DFT results

Within r2SCAN+rVV10, SiMe3(NMe2) adsorbed on bare α-quartz SiO2(0001), closed by siloxane bridges (molecular adsorption, coverage 0.70 nm⁻²) is found to have a shortest nonbonded distance from adsorbate H to surface O of 2.55 Å.
Sr(C5Me5)2 adsorbed on hydroxylated α-Al2O3(0001), with 15.3 bridging OH per nm² (molecular adsorption, coverage 0.73 nm⁻²) was studied in r2SCAN+rVV10, where its shortest nonbonded distance from adsorbate H to surface O equals 2.26 Å and its largest change in Sr-C bond length on adsorption equals -0.038 Å.